DFT results

With r2SCAN+rVV10, we obtain for HBr on the bare NiO(100) surface (coverage 0.73 per nm², reacted: split into Br (on Ni) and H (on O), 1 Br-H bond opened) (remark: no Hubbard U) a shortest bond from adsorbate Br to surface Ni of 2.44 Å, a shortest bond from adsorbate H to surface O of 1.00 Å and a closest H···Br hydrogen-bonding contact, surface O-H as donor of 2.15 Å.